Computed values

zinc-blende InP (space group F-43m), -3% uniaxial strain along [110] / DFT (PBE) / density ρ 4.646 g/cc / ⟨dNN⟩ 2.560 angstrom / minimum first-shell distance around In 2.560 angstrom / maximum first-shell bond length around indium 2.577 angstrom / mean transverse normal strain 0.789 % [experimental value: unstrained InP (F-43m): density = 4.787 g/cm³ (300 K)]
CuAuTe2 (space group R-3m) / DFT (PBEsol) / density ρ 10.00 g/cc / ⟨dNN⟩ 2.744 angstrom / unit cell dimension a 3.917 angstrom / c-axis length 19.33 angstrom / mean distance between the gold site and the 6 closest atoms 2.848 angstrom
HfTi3Si3Ge (space group Pm) / DFT (PBEsol) / density ρ 6.476 g/cc / ⟨dNN⟩ 2.501 angstrom / unit cell dimension a 5.073 angstrom / lattice parameter b 3.631 angstrom / c-axis length 7.119 angstrom / β (conventional cell) 110.5 degrees
RuNiSi4 (space group P4/mmm) / DFT (r2SCAN) / density ρ 5.430 g/cc / ⟨dNN⟩ 2.352 angstrom / unit cell dimension a 3.835 angstrom / c-axis length 5.658 angstrom / mean distance between the ruthenium site and the 8 closest atoms 2.431 angstrom
Ti2ReRu (space group Fm-3m) / DFT (PBE) / density ρ 10.68 g/cc / ⟨dNN⟩ 2.684 angstrom / unit cell dimension a 6.199 angstrom / mean distance between the titanium site and the 8 closest atoms 2.684 angstrom
CoAg (space group P6_3/mmc) / DFT (PBEsol) / density ρ 10.06 g/cc / ⟨dNN⟩ 2.670 angstrom / unit cell dimension a 2.670 angstrom / c-axis length 8.918 angstrom / mean distance between the silver site and the 12 closest atoms 2.690 angstrom
YAgOTe (space group P3m1) / DFT (PBE) / density ρ 6.016 g/cc / ⟨dNN⟩ 2.408 angstrom / unit cell dimension a 4.072 angstrom / c-axis length 6.543 angstrom / avg. 1NN shell distance (Ag site) 2.301 angstrom
LiAlHf2O6 (space group P4/mmm) / DFT (PBE) / density ρ 6.149 g/cc / ⟨dNN⟩ 2.163 angstrom / unit cell dimension a 4.026 angstrom / c-axis length 8.112 angstrom / mean distance between the hafnium site and the 6 closest atoms 2.038 angstrom
TaNbSe5 (space group P2/m) / DFT (PBEsol) / density ρ 5.665 g/cc / ⟨dNN⟩ 2.426 angstrom / unit cell dimension a 6.181 angstrom / lattice parameter b 3.950 angstrom / c-axis length 16.06 angstrom / β (conventional cell) 90.03 degrees
B1 GaAs / DFT (PBE) / density ρ 6.125 g/cc / ⟨dNN⟩ 2.696 angstrom / unit cell dimension a 5.393 angstrom / mean distance between the gallium site and the 6 closest atoms 2.696 angstrom [experimental value: GaAs (zincblende, F-43m): density = 5.317 g/cm³]
KLaTi2O6 (space group P4/mmm) / DFT (PBEsol) / density ρ 5.224 g/cc / ⟨dNN⟩ 2.097 angstrom
Sn3HfO8 (space group Cmmm) / DFT (PBE) / density ρ 7.243 g/cc / ⟨dNN⟩ 2.091 angstrom / unit cell dimension a 6.836 angstrom / lattice parameter b 6.856 angstrom / c-axis length 6.482 angstrom / mean distance between the hafnium site and the 6 closest atoms 2.091 angstrom
Rh / DFT (PBEsol) (remark: doubtful) / density ρ 12.54 g/cc [experimental value: density = 12.41 g/cm³ (at STP)]
Mg7V (space group Fm-3m) / DFT (PBE) (remark: not the ground state) / density ρ 2.124 g/cc / ⟨dNN⟩ 3.126 angstrom / unit cell dimension a 8.843 angstrom / mean distance between the vanadium site and the 12 closest atoms 3.126 angstrom
PbZnSiS4 (space group R3m) / PBE+D3(BJ) / density ρ 4.583 g/cc / ⟨dNN⟩ 2.414 angstrom / unit cell dimension a 3.547 angstrom / c-axis length 42.80 angstrom / mean distance between the silicon site and the 6 closest atoms 2.400 angstrom
HfMoO5 (space group I4mm) / DFT (PBE) / density ρ 4.342 g/cc / ⟨dNN⟩ 1.865 angstrom / unit cell dimension a 5.297 angstrom / c-axis length 9.661 angstrom / mean distance between the hafnium site and the 5 closest atoms 2.018 angstrom
WAl (space group Cmmm) / DFT (PBEsol) / density ρ 11.59 g/cc / ⟨dNN⟩ 2.685 angstrom / unit cell dimension a 3.226 angstrom / lattice parameter b 4.362 angstrom / c-axis length 4.294 angstrom / mean distance between the aluminum site and the 14 closest atoms 2.878 angstrom
NbMoSe2S2 (space group P-6m2) / PBE+D3(BJ) / density ρ 5.940 g/cc / ⟨dNN⟩ 2.486 angstrom / unit cell dimension a 3.283 angstrom / c-axis length 24.61 angstrom
TiWO5 (space group Pm) / DFT (r2SCAN) / density ρ 5.688 g/cc / ⟨dNN⟩ 1.882 angstrom / unit cell dimension a 3.803 angstrom / lattice parameter b 3.762 angstrom / c-axis length 6.638 angstrom / β (conventional cell) 106.6 degrees
Ti2Si3C3Sn2 (space group R3m) / rev-vdW-DF2 / density ρ 4.783 g/cc / ⟨dNN⟩ 2.098 angstrom / unit cell dimension a 3.176 angstrom / c-axis length 54.07 angstrom / avg. 1NN shell distance (Ti site) 2.660 angstrom
ZrSiCSn (space group P3m1) / DFT (PBE) / density ρ 5.365 g/cc / ⟨dNN⟩ 2.298 angstrom / unit cell dimension a 3.367 angstrom / c-axis length 15.77 angstrom / avg. 1NN shell distance (Zr site) 2.842 angstrom
ScLu2AlO6 (space group R3) / DFT (PBE) / density ρ 7.391 g/cc / ⟨dNN⟩ 2.012 angstrom / unit cell dimension a 5.371 angstrom / c-axis length 13.97 angstrom / mean distance between the lutetium site and the 6 closest atoms 2.240 angstrom
AlB2-type ZrB2 / DFT (r2SCAN) / density ρ 6.071 g/cc / ⟨dNN⟩ 2.069 angstrom / unit cell dimension a 3.168 angstrom / c-axis length 3.552 angstrom / mean distance between the zirconium site and the 12 closest atoms 2.549 angstrom [experimental value: density = 6.1 g/cm³ (pore-free), a = 3.169, c = 3.532 Å (C32)]
Ge2Sb2S5 (space group Cm) / DFT (r2SCAN) / density ρ 4.077 g/cc / ⟨dNN⟩ 2.453 angstrom / unit cell dimension a 12.65 angstrom / lattice parameter b 5.481 angstrom / c-axis length 8.943 angstrom / β (conventional cell) 133.8 degrees